Simulation summary

revTPSS run on NaRhPb2 in Cmcm finished: mass per unit volume = 9.59 g cm⁻³, density of states at the Fermi energy = 0.54 per eV per atom
r2SCAN+rVV10 run on Ga2Se2S in Imm2 finished: mass per unit volume = 4.62 g cm⁻³, energy relative to the most stable decomposition products = 7 meV per atom, cohesive energy per atom = 3.64 eV atom⁻¹
r2SCAN+rVV10 run on MgGaF5 in C2/c finished: mass per unit volume = 3.87 g cm⁻³, energy relative to the most stable decomposition products = 71 meV per atom, cohesive energy per atom = 4.60 eV atom⁻¹
r2SCAN+rVV10 run on wurtz-stannite Li2CdGeS4 finished: mass per unit volume = 3.23 g cm⁻³, energy relative to the most stable decomposition products = -11 meV per atom, cohesive energy per atom = 3.60 eV atom⁻¹
r2SCAN+rVV10 run on Ag2MgSiTe4 in I-42m finished: mass per unit volume = 5.24 g cm⁻³, energy relative to the most stable decomposition products = 29 meV per atom, cohesive energy per atom = 3.15 eV atom⁻¹
DFT-r2SCAN run on chalcopyrite AgInSe2 in I-42d finished: mass per unit volume = 5.63 g cm⁻³, energy relative to the most stable decomposition products = -34 meV per atom, cohesive energy per atom = 3.12 eV atom⁻¹; vs expt.: density = 5.81 g/cm³ (chalcopyrite, X-ray), cohesive energy = 3.122 eV per atom (heat of atomization)
DFT-r2SCAN run on TlSrF5 in C2/c finished: mass per unit volume = 6.85 g cm⁻³, energy relative to the most stable decomposition products = -3 meV per atom, cohesive energy per atom = 4.18 eV atom⁻¹
r2SCAN+rVV10 run on Ge3Te2S in P-3m1 finished: mass per unit volume = 5.89 g cm⁻³, energy relative to the most stable decomposition products = 101 meV per atom, cohesive energy per atom = 3.42 eV atom⁻¹